Calculations on Rh6Sn5B2 [P-62m, #189] with GGA-PBE yield a net moment of 0.00 μB/atom. Calculations on Ni2MnGe [Pmmn, #59] with r²SCAN yield a density of 8.48 g/cm³, an energy above competing phases of 15 meV/atom, a cohesive energy of 4.39 eV/atom and a states at Fermi level of 0.46 per eV per atom. Calculations on FeTa2VO8 [Imm2, #44] with r2SCAN+U yield a volume of 11.1 Å³/atom. Calculations on Ta2VO6 [Pnnm, #58] with r²SCAN yield a density of 8.10 g/cm³, an energy above competing phases of 45 meV/atom and a cohesive energy of 7.11 eV/atom. With r2SCAN+rVV10, we obtain for NaLaS2 [R3m, #160] a density of 3.59 g/cm³, an energy above competing phases of 70 meV/atom and a cohesive energy of 4.94 eV/atom. Calculations on SrGe(BO3)2 [R-3c, #167] (without spin polarization) with r²SCAN yield a volume of 10.8 Å³/atom. Calculations on Cs3BiCl6 [I4/m] with r2SCAN+rVV10 yield an energy of formation of -1.93 eV/atom. With r²SCAN, we obtain for NaPS3 [P21, #4] a net moment of 0.00 μB/atom. With HSE, we obtain for Li3BaCuSe3 [R3m, #160] a theoretical least direct gap of 2.65 eV. With r²SCAN, we obtain for Mn2IrGe [P4/mmm, #123] a volume of 14.1 Å³/atom. With GGA-PBE, we obtain for Rh2VGa [Fm-3m, #225] a net moment of 0.41 μB/atom. Calculations on LiMgAs [P4/nmm, #129] with r²SCAN yield a density of 2.95 g/cm³, an energy above competing phases of 20 meV/atom and a cohesive energy of 2.93 eV/atom. With r²SCAN, we obtain for Ca3Ni2Cu2Si4 [Immm] a density of 4.10 g/cm³, a cohesive energy of 4.36 eV/atom and a states at Fermi level of 0.46 per eV per atom. With r²SCAN, we obtain for Zn2AlSn5 [P-1, #2] a density of 5.52 g/cm³, an energy above competing phases of 45 meV/atom, a cohesive energy of 2.81 eV/atom and a states at Fermi level of 0.14 per eV per atom. With GGA-PBE, we obtain for pyrite-type PdSb2 a theoretical band gap of 0.00 eV. When PdSb2 (Pa-3) is measured, the band gap is 0 eV (a metal, no gap). Calculations on TlBiCd3Te5 [R3m, #160] with r2SCAN+rVV10 yield a volume of 35.1 Å³/atom. Calculations on Y3Co7Ni2 [R3m, #160] with r²SCAN yield a volume of 14.5 Å³/atom. With r²SCAN, we obtain for BaLa2S4 [Cmcm, #63] an energy of formation of -2.48 eV/atom. With HSE, we obtain for Li4PbO4 [Cmcm, #63] a theoretical least direct gap of 3.14 eV, a density of 5.08 g/cm³ and an energy above competing phases of -26 meV/atom. Measurements on it find a density of 4.98 g/cm³ (orthorhombic). Calculations on TlP6Cl [Cm] with HSE yield a theoretical band gap of 1.49 eV. With HSE, we obtain for Nb9O18I10 [C2/m, #12] a theoretical band gap of 1.39 eV. With HSE, we obtain for double perovskite Ba2MnWO6 [Fm-3m, #225] a volume of 13.8 Å³/atom. Calculations on Na2SrTiO4 [I-42m, #121] with HSE yield a theoretical band gap of 5.66 eV. Calculations on BaHf(BO3)2 [R-3c] with r²SCAN yield a density of 5.53 g/cm³, an energy above competing phases of -40 meV/atom and a cohesive energy of 6.99 eV/atom.